First-principles data

Gd,Sc-codoped polar orthorhombic (Pca2_1) ZrO₂ with Gd on 3.12% and Sc on 3.12% of the cation sites and compensating vacancies on 1.56% of the O sites, stress-free, one quasi-random Zr30GdScO63 cell, uniform polarization reversal with oxygen crossing the cation planes, through Pbcm; r2SCAN+rVV10 (remark: 4f levels left out); volume per cation site at the transition state 33.40 Å³; theoretical band-gap energy (at the transition state) 3.7 eV
Al₀.₆₇Sc₀.₃₃N:Y (16.7 cat%), layered hexagonal structure with the layers fixed flat, stress-free, one quasi-random Al24Sc16Y8N48 cell; r2SCAN+rVV10; volume/cation 24.28 Å³; c/a 1.267
HfO₂ (Pca2₁) doped with Ti at 6.25% of the cation sublattice, (111) film at +1% biaxial strain, one quasi-random Hf30Ti2O64 cell, uniform polarization reversal with oxygen crossing the cation planes, through Pbcm; r2SCAN+rVV10; volume per cation site at the transition state 32.62 Å³; theoretical band-gap energy (at the transition state) 3.5 eV
ZrO₂ (Pca2₁) doped with Ce at 6.25% of the cation sublattice, (001) film at -2% biaxial strain, one quasi-random Zr30Ce2O64 cell; r2SCAN+rVV10; volume/cation 33.48 Å³; average anion off-centring along the polar direction, relative to the fluorite sites 0.294 Å; mean in-plane stress (tensile positive) -9.5 GPa
wurtzite AlN with Mg on 16.7% of the cation sites and Ta on 8.33% of the cation sites, stress-free, one quasi-random Al36Mg8Ta4N48 cell, lowest unconstrained path found for polarization reversal in 48 formula units; r2SCAN+rVV10; volume per cation site at the transition state 22.34 Å³; axial ratio c/a of the saddle-point configuration 1.585; theoretical band-gap energy (at the transition state) 2.2 eV
monoclinic P21/c phase of Hf₀.₅Zr₀.₅O₂ with 3.12% uncompensated vacancies on the O sublattice, clamped to the polar phase's (001) plane at 0% biaxial strain, in its own lowest orientation, one quasi-random Hf16Zr16O62 cell; r2SCAN+rVV10; volume/cation 34.27 Å³; mean in-plane stress (tensile positive) -0.6 GPa
wurtzite-structure GaN with 33.3% of its cation sites occupied by Y, (0001) film at -2% biaxial strain, one quasi-random Ga32Y16N48 cell, lowest unconstrained path found for polarization reversal in 48 formula units; r2SCAN+rVV10; volume per cation site at the transition state 26.89 Å³; axial ratio c/a of the saddle-point configuration 1.682; theoretical band-gap energy (at the transition state) 2.3 eV
antipolar orthorhombic (Pbca) ZrO₂ with Sc on 6.25% of cation sites, compensating vacancies on 1.56% and uncompensated vacancies on 1.56% of O sites, stress-free, one quasi-random Zr30Sc2O62 cell; r2SCAN+rVV10; volume/cation 33.56 Å³
wurtzite-structure GaN with 33.3% of its cation sites occupied by Lu, (0001) film at -3% biaxial strain, one quasi-random Ga32Lu16N48 cell; r2SCAN+rVV10; volume/cation 24.92 Å³; c/a 1.665; ⟨u⟩ 0.3744; mean in-plane stress (tensile positive) -8.6 GPa
wurtzite-structure GaN with 33.3% of its cation sites occupied by In, (0001) film at -2% biaxial strain, one quasi-random Ga32In16N48 cell; r2SCAN+rVV10; volume/cation 24.45 Å³; c/a 1.677; ⟨u⟩ 0.3714; mean in-plane stress (tensile positive) -7.9 GPa
In,Ta co-doped antipolar orthorhombic Pbca ZrO₂ with 12.5% In and 12.5% Ta on the cation sites, stress-free, one quasi-random Zr24In4Ta4O64 cell; r2SCAN+rVV10; volume/cation 33.37 Å³
GaN (wurtzite), (0001) film at -2% biaxial strain; r2SCAN+rVV10; volume/cation 21.93 Å³; c/a 1.678; ⟨u⟩ 0.3714; mean in-plane stress (tensile positive) -9.8 GPa
ZrO₂ (Pca2₁) doped with Si at 6.25% of the cation sublattice, (111) film at -1% biaxial strain, one quasi-random Zr30Si2O64 cell, uniform polarization reversal with oxygen crossing the cation planes, through Pbcm; r2SCAN+rVV10; volume per cation site at the transition state 33.07 Å³; theoretical band-gap energy (at the transition state) 4.3 eV
strontium-doped ZrO₂, monoclinic P21/c polymorph, 3.12% cation-site substitution, 1.56% of O sites vacant as compensation, clamped to the polar phase's (111) plane at +1% biaxial strain, in its own lowest orientation, one quasi-random Zr31SrO63 cell; r2SCAN+rVV10; volume/cation 33.76 Å³; mean in-plane stress (tensile positive) -4.4 GPa
HfO₂:Co (Pca2₁, 9.38% cation-site substitution, 4.69% of O sites vacant for charge balance), stress-free, one quasi-random Hf29Co3O61 cell; r2SCAN+rVV10; volume/cation 32.84 Å³; average anion off-centring along the polar direction, relative to the fluorite sites 0.236 Å; net cell spin moment with initial moments aligned parallel 9 μ_B
Hf₀.₅Zr₀.₅O₂:Gd (Pca2₁, 12.5% cation-site substitution, 3.12% of O sites vacant for charge balance), (001) film at +2% biaxial strain, one quasi-random Hf14Zr14Gd4O62 cell; r2SCAN+rVV10; volume/cation 35.37 Å³; average anion off-centring along the polar direction, relative to the fluorite sites 0.231 Å; mean in-plane stress (tensile positive) 7.4 GPa
ZrO₂:(Ga,Ta) in the polar Pca2₁ phase, on 3.12% and 3.12% of cation sites respectively, stress-free, one quasi-random Zr30GaTaO64 cell, uniform polarization reversal with oxygen crossing the cation planes, through Pbcm; r2SCAN+rVV10; volume per cation site at the transition state 32.83 Å³; theoretical band-gap energy (at the transition state) 4.2 eV
rock salt Al0.83Sc0.17N with Ga on 8.33% of the cation sites, stress-free, one quasi-random Al36Sc8Ga4N48 cell; r2SCAN+rVV10; volume/cation 17.75 Å³
HfO₂:Mg (Pca2₁, 3.12% cation-site substitution, 1.56% of O sites vacant for charge balance), clamped to the polar phase's (111) plane at 0% biaxial strain, in its own lowest orientation, one quasi-random Hf31MgO63 cell; r2SCAN+rVV10; volume/cation 33.14 Å³; mean in-plane stress (tensile positive) 0.4 GPa
GaN:Sc (41.7 cat%), layered hexagonal structure with the layers fixed flat, clamped to the wurtzite phase's (0001) plane at -1% biaxial strain, one quasi-random Ga28Sc20N48 cell; r2SCAN+rVV10; volume/cation 22.87 Å³; c/a 1.470; mean in-plane stress (tensile positive) -25.7 GPa
wurtzite AlN with Mg on 12.5% of the cation sites and Zr on 12.5% of the cation sites, stress-free, one quasi-random Al36Mg6Zr6N48 cell, lowest unconstrained path found for polarization reversal in 48 formula units; r2SCAN+rVV10; volume per cation site at the transition state 22.76 Å³; axial ratio c/a of the saddle-point configuration 1.573; theoretical band-gap energy (at the transition state) 2.5 eV
La,Ga-codoped polar orthorhombic (Pca2_1) Hf₀.₅Zr₀.₅O₂ with La on 3.12% and Ga on 3.12% of the cation sites and compensating vacancies on 1.56% of the O sites, stress-free, one quasi-random Hf15Zr15LaGaO63 cell, lowest unconstrained path found for polarization reversal in 32 formula units; r2SCAN+rVV10 (remark: the saddle is unconfirmed); volume per cation site at the transition state 33.95 Å³; theoretical band-gap energy (at the transition state) 4.3 eV
wurtzite-structure AlN with 33.3% of its cation sites occupied by Lu, (0001) film at +2% biaxial strain, one quasi-random Al32Lu16N48 cell; r2SCAN+rVV10; volume/cation 24.66 Å³; c/a 1.478; ⟨u⟩ 0.4031; mean in-plane stress (tensile positive) 5.3 GPa
polar orthorhombic Hf₀.₅Zr₀.₅O₂ (S.G. 29, Pca21), 3.12% O site vacancies, uncompensated, stress-free, one quasi-random Hf16Zr16O62 cell, lowest unconstrained path found for polarization reversal in 32 formula units; r2SCAN+rVV10; volume per cation site at the transition state 33.01 Å³; theoretical band-gap energy (at the transition state) 1.9 eV
ZrO₂ in the tetragonal P42/nmc structure with In replacing 12.5% of the cations, charge-balanced by vacancies on 3.12% of the O sites, stress-free, one quasi-random Zr28In4O62 cell; r2SCAN+rVV10; volume/cation 33.60 Å³
wurtzite-structure Al₀.₇₅Sc₀.₂₅N with 8.33% of its cation sites occupied by B, (0001) film at 0% biaxial strain, one quasi-random Al32Sc12B4N48 cell; r2SCAN+rVV10; volume/cation 22.06 Å³; c/a 1.546; ⟨u⟩ 0.3853; mean in-plane stress (tensile positive) 0.0 GPa
ZrO₂ (Pca2₁) doped with Ti at 6.25% of the cation sublattice, (001) film at +2% biaxial strain, one quasi-random Zr30Ti2O64 cell; r2SCAN+rVV10; volume/cation 34.64 Å³; average anion off-centring along the polar direction, relative to the fluorite sites 0.238 Å; mean in-plane stress (tensile positive) 6.9 GPa
Hf₀.₅Zr₀.₅O₂ (Pca2₁) doped with Ce at 6.25% of the cation sublattice, (001) film at +2% biaxial strain, one quasi-random Hf15Zr15Ce2O64 cell, lowest unconstrained path found for polarization reversal in 32 formula units; r2SCAN+rVV10; volume per cation site at the transition state 35.18 Å³; theoretical band-gap energy (at the transition state) 2.3 eV
wurtzite AlN with Zn on 16.7% of the cation sites and Si on 16.7% of the cation sites, (0001) film at +3% biaxial strain, one quasi-random Al32Zn8Si8N48 cell; r2SCAN+rVV10; volume/cation 21.65 Å³; c/a 1.539; ⟨u⟩ 0.3870; mean in-plane stress (tensile positive) 12.3 GPa
GaN (wurtzite), Ge content 18.8% of cation sites, compensating cation vacancies 6.25% of cation sites, stress-free, one quasi-random Ga36Ge9N48 cell; r2SCAN+rVV10; volume/cation 22.41 Å³; c/a 1.629; ⟨u⟩ 0.3774
ZrO₂:Be (Pca2₁, 6.25% cation-site substitution, 3.12% of O sites vacant for charge balance), stress-free, one quasi-random Zr30Be2O62 cell, uniform polarization reversal with oxygen crossing the cation planes, through Pbcm; r2SCAN+rVV10; volume per cation site at the transition state 33.24 Å³; theoretical band-gap energy (at the transition state) 3.7 eV
AlN (wurtzite), Hf content 6.25% of cation sites, compensating cation vacancies 2.08% of cation sites, (0001) film at -1% biaxial strain, one quasi-random Al44Hf3N48 cell; r2SCAN+rVV10; volume/cation 21.02 Å³; c/a 1.618; ⟨u⟩ 0.3826; mean in-plane stress (tensile positive) -4.5 GPa